Simulation summary

| Crystal | Symmetry | System | Functional | Remark | Result |
|---|---|---|---|---|---|
| Si(110) with an adlayer of H | - | band of the Si-H stretch of SiH bonded to Ge and two Si (2 modes per cell) at the reacting site before the step H* + H* → H2(g) (at two bonded surface atoms (Si-H and Ge-H)), 1.3 nm² surface cell | rev-vdW-DF2 | - | mean bond distance of the stretching bonds 1.507 Å |
| gaseous HfMe | - | name: methylhafnium | binary-encounter-Bethe (BEB) theory on Hartree-Fock orbitals with an ωB97M-V threshold | not checked against measurements; its ionization threshold is unsure; Hartree-Fock's electronic state may differ from DFT's | Maxwellian electron-impact ionization rate coefficient at T_e = 2 eV 2e-15 m³/s; Maxwellian electron-impact ionization rate coefficient at T_e = 3 eV 8.7e-15 m³/s; Maxwellian electron-impact ionization rate coefficient at T_e = 5 eV 3.2e-14 m³/s; Maxwellian electron-impact ionization rate coefficient at T_e = 10 eV 1.1e-13 m³/s |
| amorphous Ga-Zn oxide (Ga:Zn = 1:1) | - | O atom (bonded to 2 Ga and 1 Zn at 1.85 to 2.10 Å), defect-free, quenched sample 2 | LAK on r2SCAN geometries | such values missed their lab check; a learned potential made the glass | NQCC C_Q for ¹⁷O 4.92 MHz |
| gas-phase reaction LaCl2(NiPr2) → LaCl2 + NiPr2 | - | - | a collision-limit estimate on ωB97M(2)//PBE0-D3(BJ) | not checked against measurements | log10 of the upper limit to the high-pressure-limit rate constant (s⁻¹) at 200 °C -21.9; log10 of the upper limit to the high-pressure-limit rate constant (s⁻¹) at 300 °C -14.7; log10 of the upper limit to the high-pressure-limit rate constant (s⁻¹) at 400 °C -9.6 |
| the reaction BF* → B* + F* on Mo(321) precovered with 23.4 B per nm² | - | 1.11 nm² cell | rev-vdW-DF2 | not checked against measurements; the surface itself rearranges; the layer rearranges into a lower form than its reference; the layer has a lower arrangement that the search missed | ΔE of reaction with adsorbates at infinite separation 0.52 eV |
| low-density amorphous InGaZnO4 (4.75 g/cm³) | - | In atom (neighbours O at 2.05, 2.10, 2.12, 2.13 and 2.19 Å; nearest metal Ga at 2.84 Å), quenched structure 1, no defects | DFT (r2SCAN) | not checked against measurements; a learned potential made the glass | initial-state In 1s core-level shift (CLS) from the mean In binding energy in the defect-free film -0.09 eV |
| rhodium aluminide (RhAl) | Pm-3m | freestanding 3.01 nm (111) film, 35-layer slab, Al-terminated on both sides | PBEsol on rescaled r2SCAN geometries | not checked against measurements | excess energy with respect to bulk at 0 K with metallic aluminum as the reference for surplus atoms 0.090 eV per atom; excess energy normalised by nominal surface area (T = 0 K, extra atoms referred to aluminum metal) 1.64 J m-2 |
| hydroxylated anatase TiO2(001) surface (4.7 terminal OH/nm²) | - | Hf atom (in C11H24HfN3; bonded to 3 N and 5 C, and to O of the surface) of reacted HfCp(NMe2)3 (turned into C11H24HfN3 (with H from the slab, on O)), adsorbed at a surface density of 0.78 × 10¹⁴ per cm² | r2SCAN+rVV10 | the real surface's full reconstruction is left out; other products may be lower | minimum bond distance r_min(Hf–N) 2.01 Å; max. Hf-N bond distance 2.45 Å; minimum bond distance r_min(Hf–C) 2.49 Å; max. Hf-C bond distance 2.52 Å; d(Hf–O_surf) 2.33 Å; height along the surface normal, measured from the adsorbate-free slab's topmost heavy atom 2.5 Å |
| single interstitial Cs atom in a-SiO2 | - | q = +1, mean over supercells | DFT (r2SCAN) | this method missed its lab check; a learned potential made the glass | ΔE‡ for 10 Å migration from the lowest-energy site 1.88 eV |
| β-silicon nitride | - | Fe_Si center, charge 0, spin 2, about Cs symmetry, nucleus: N with 2 Si at 1.73 to 1.74 Å and 1 Fe at 1.81 Å, 1.81 Å from the atom with the most spin | PBEsol on HSE06 geometries | the ground state is unsure | a_iso(¹⁴N) -0.46 MHz; dipolar hyperfine coupling T of ¹⁴N (A∥ = A_iso + 2T) -1.41 MHz; local spin population from Voronoi analysis 0.107 electrons |
| a-InGaZnO (In:Ga:Zn = 1:3:6) | - | O atom (bonded to 4 Zn; 3.52 Å from the defect) at interstitial H (charge -1; as a hydroxyl; nearest metals Zn at 2.4 Å, Zn at 2.5 Å, Ga at 2.8 Å, Ga at 2.9 Å and Zn at 2.9 Å) | DFT (r2SCAN) | not checked against measurements; a learned potential made the glass; it may ionize in a larger cell; metals trap two of the electrons, and in HSE06 such forms are almost never as stable as charge +1; without the cell's charged background, about 0.2 eV higher per unit of positive charge; with the core hole its sign may differ | initial-state O 1s core-level shift (CLS) from the mean O binding energy in the defect-free film 0.18 eV; initial-state contribution to the O 1s binding energy shift, referenced to the same atom with no defect present 0.23 eV |
| interstitial O in amorphous In-Ga-Zn oxide (In:Ga:Zn = 2:1:2) | - | at a site where it rests at charge 0 as a peroxide ion, with O bonded to Ga at 1.88 Å, Zn at 2.01 Å, and O bonded to In at 2.12 Å, Zn at 2.16 Å, In at 2.50 Å, Fermi level at the conduction band minimum, against ½O2 | HISS | a learned potential made the glass; not checked against measurements, and a related check on crystals missed; a single hole may be bound too weakly; one site in one model | defect formation energy, q = -1 0.25 eV |
| layer of atomic oxygen adsorbed on the nitrogen-terminated (10-11) face of ε-TaN | - | supercell area of 1.12 nm² | rev-vdW-DF2 | not checked against measurements; the surface itself rearranges | ΔE_f per adsorbate at 7.1 nm^-2 vs. O2(g), mean -4.01 eV; ΔE_f per adsorbate at 10.7 nm^-2 vs. O2(g), mean -3.59 eV |
| fluorinated bixbyite In2O3(111), with 3.4 bridging F per nm², after adsorbing 1.1 HF per nm² | - | reaction HF(g) → HF(surface, split or whole), 1.78 nm² cell | r2SCAN+rVV10 | not checked against measurements; a rebuilt layer, which a real surface needn't reach | average reaction energy from zero to this coverage -1.32 eV; mean reaction energy between 0.6 nm⁻² and this coverage -1.29 eV |
| amorphous Ta2O5 surface with an OH density of 4.7 nm⁻² | - | reaction [C2H3O2]H* + HfCl4 → [C2H3O2]HfCl3* + HCl at a full inhibitor layer of acetic acid (bound by AcOH + OH* → C2H3O2* + H2O; 3.9 per nm²), surface cell area 1.27 nm², p = 10 Pa | transition-state theory on r2SCAN+rVV10 | not checked against measurements; one patch of a glass that a learned potential made; the slab has a lower form; with estimated vibrations | −k_B d ln k_des/d(1/T) of the gaseous product at 250 °C 0.32 eV; log10 of the prefactor of desorption of the gaseous product in s⁻¹ at 250 °C 15.0; lg(k_des/s⁻¹) for gaseous product desorption, T = 250 °C 12.0 |
| an isolated pair of neutral H and He atoms | - | lowest electronic state found, head-on collision, by centre-of-mass energy | scalar-relativistic PBE0 | not checked against measurements | r_min at 1 eV 1.223 Å; r_min at 3 eV 0.835 Å; r_min at 10 eV 0.4755 Å; r_min at 30 eV 0.2845 Å; r_min at 100 eV 0.1503 Å; r_min at 300 eV 0.0712 Å |
| dissociative (e,2e) reaction of gas-phase POCl2 leading to neutral PCl2 and the O⁺ ion | - | - | PBE0-D3(BJ)//ωB97X-D3(BJ) | not checked against measurements | thermochemical onset at 0 K 18.60 eV |
| cleavage of hydrogen from surface-bound HCHO, with HCO and H both staying adsorbed, on CoSi2(111) terminated by silicon | - | - | r2SCAN+rVV10//rev-vdW-DF2 | the same calculation in rev-vdW-DF2 missed its lab check | activation energy from the adsorbed reactant 0.66 eV; TS energy vs. gas-phase reactant -0.83 eV |
| Hf–O cleavage reaction HfF3–OSi(OH)3 + H2O2 in water (hafnium silicate cluster model, O–O bond unbroken) | - | with 3 extra explicit water molecules and 1 M etchant, route where the new group first attaches to the metal | PBE0-D3(BJ)/SMD//B3LYP-D4 | this method missed its lab check; the change with temperature is unreliable; the metal has fewer neighbors than in many solids, so may react far more easily than its film; the metal may hold too few waters; ωB97M-V's barriers on metals are below measured ones; forms with a further bridge, which can be much lower, were left out | log₁₀(k_TST/s⁻¹) per bond (80 °C, [etchant] = 1 M) 4.1 |
| a-InGaZnO (In:Ga:Zn = 3:1:2) | - | O atom (bonded to 3 In and 1 Zn at 1.89 to 2.49 Å), quenched structure 3, no defects | HSE06 on r2SCAN geometries | such values missed their lab check; a learned potential made the glass; the sign means little, as η is near 1 | NQCC C_Q for ¹⁷O -1.68 MHz |
| zinc-blende aluminum arsenide | F-43m | C_Al center, charge state q = 0, spin S = 1/2 | r2SCAN + T-matrix and Boltzmann transport | this method missed its lab check; leaves out scattering by the defect's spin or reorientation; the change in the bonds probably reaches beyond the atoms calculated | κ_L at 300 K with 1 × 10¹⁷ defects/cm³ 100 W/m·K; lattice component of the thermal conductivity at 300 K with 1 × 10¹⁸ defects per cm³ 99.2 W/m·K; lattice thermal conductivity at 300 K for a defect concentration of 1 × 10¹⁹ cm⁻³ 89.4 W/m·K; 300 K lattice thermal conductivity at a defect density of 1E20 cm-3 52.4 W/m·K; κ_L at 300 K with 1 × 10²¹ defects/cm³ 19.1 W/m·K |
| As dangling bond (backed by one As, one Ga and one In) with added F near the interface of Al2O3 on As-terminated In0.5Ga0.5As(001) | - | top interface Al2O3/In0.5Ga0.5As(001) with As termination, no. 1, 0.9 Å on the In0.5Ga0.5As side | hybrid DFT (HSE06) | one site in one model; the passivant doesn't stay bonded at the defect; the defect moves or rebonds away from this site | total spin moment in charge state -1 1 Bohr magnetons; F–Al bond length, the shortest bond of the F atom, in charge state -1 1.681 Å; Q(F) from IAO analysis, charge state -1 -0.58 e; Hirshfeld spin moment of the As atom carrying the most spin, charge state -1 0.54 Bohr magnetons |
| gas-phase dissociative electron attachment e⁻ + Ru(CO)4(thf) → Ru(CO)3(thf)⁻ + CO | - | thf: tetrahydrofuran | ωB97M-V//ωB97X-D3(BJ) | not checked against measurements | thermochemical onset at 0 K 0.40 eV |
| F⁺ elimination from RuOF3⁺ in vacuum to yield RuOF2 | - | - | ωB97M-V//ωB97X-D3(BJ) | not checked against measurements | energy of dissociation at 0 K 9.21 eV |